When the niobium tungsten molybdenum selenide NbWMo2Se8 (Pmm2, No. 25) is calculated with r2SCAN+D3(BJ) (remark: without LO-TO splitting), the highest Γ-point phonon frequency is 334 cm⁻¹.